At the LDA level, LaFe2Ga [P63/mmc] shows a DOS near EF (about ±0.2 eV) of 0.873 states/eV per atom, a degree of spin polarisation around EF of 13.20 % and a largest local magnetic moment (spin contribution) of 0.910 μ_B.

At the LDA level, CsRb3Pb2Sb4 [Amm2] (remark: doubtful) shows a DOS near EF (about ±0.2 eV) of 0.823 states/eV per atom.

According to PBEsol, trigonal Pd2In3 [P-3m1] (-3% (10-10) biaxial strain, out-of-plane dimension fixed) has a DOS near EF (about ±0.2 eV) of 0.270 states/eV per atom and a mean in-plane stress (negative in compression) of -9.217 GPa.

At the PBEsol level, rhombohedral ordered InAs0.2Sb0.8 [R-3m] shows a DOS near EF (about ±0.2 eV) of 0.618 states/eV per atom.

At the SG4 level, cubic Ca8Pt [Fm-3m] (constrained to the Ca8Co lattice) (remark: doubtful) shows a DOS near EF (about ±0.2 eV) of 0.933 states/eV per atom.

According to WC, trigonal VSiGe [P3112] has a DOS near EF (about ±0.2 eV) of 0.607 states/eV per atom.

According to optB88-vdW, trigonal Hf2RhCu3Al2 [P3m1] has a DOS near EF (about ±0.2 eV) of 0.516 states/eV per atom.

At the WC level, Sr4Ga2Ge2BiAs [Pm] (on the lattice of Sr4Al2Ge2BiAs) shows a DOS near EF (about ±0.2 eV) of 0.268 states/eV per atom.